Computed values

Formula & Symmetry & Functional & Mean distance from the V site to its 6 nearest neighbours [Å] \\
\hline
wolframite-type indium orthovanadate & P2/c & DFT (r2SCAN) & 1.895 \\
HfVS$_2$Se$_2$ & C2/m & r2SCAN+rVV10 & 2.493 \\
VMoS$_4$ & Pm & r2SCAN+D3(BJ) & 2.345 \\
ZrTiVS$_6$ & Cm & r2SCAN+D3(BJ) & 2.393 \\